DFT results

Crystal & Symmetry & Case & Method & Vibrational energy ħω of Br in the fixed host (lowest of three modes) [meV] & Vibrational energy ħω of Br in the fixed host (middle of three modes) [meV] & Vibrational energy ħω of Br in the fixed host (highest of three modes) [meV] \\
\hline
Ru1 Si1 & No. 221 & Br at a vacancy trap on the Si sublattice, Br coordinated by 8 Ru and 6 Si & DFT-r2SCAN & 21 & 21 & 21 \\